First-principles data

TaSi₅C₆ in P3m1, #156 (under biaxial strain of +3% in the (0001) plane, other dimensions fixed) was studied in DFT-PBE (remark: doubtful), where its energy relative to the unstrained cell equals 30.30 meV/atom.

Within DFT-PBEsol, RbNaBeF₄ (rubidium sodium beryllium fluoride) in P6₃, #173 (at the lattice parameters of KNaBeF₄) (remark: doubtful) is found to have a hole mass (harmonic mean over directions) of 5.882 m_e.